DFT results

* gas-phase dissociative electron attachment e⁻ + Ru(Me-amd) → Ru + Me-amd⁻, Me-amd: N,N'-dimethylacetamidinato: ωB97M-V//ωB97X-D3(BJ) (remark: not checked against measurements; a ground state's spin is unsure; an atom's spin-orbit lowering may be too small) thermochemical reaction threshold ΔE(0 K) 1.29 eV
* the gas-phase dissociative ionization e⁻ + SiCl(OH)3 → SiCl(OH)2 + OH⁺ + 2 e⁻: B2GP-PLYP-D3(BJ)//ωB97X-D3(BJ) (remark: not checked against measurements) thermochemical reaction threshold ΔE(0 K) 18.64 eV
* gas-phase dissociative ionization e⁻ + Ir(iPr-amd)(CO) → Ir(CO)⁺ + iPr-amd + 2 e⁻, iPr-amd: N,N'-diisopropylacetamidinato: PBE0-D3(BJ)//ωB97X-D3(BJ) (remark: not checked against measurements) thermochemical reaction threshold ΔE(0 K) 12.22 eV
* gas-phase dissociative electron attachment e⁻ + SiCl3(NHMe) → SiCl2(NHMe) + Cl⁻: CCSD(T)//ωB97X-D3(BJ) (remark: not checked against measurements) thermochemical reaction threshold ΔE(0 K) 1.25 eV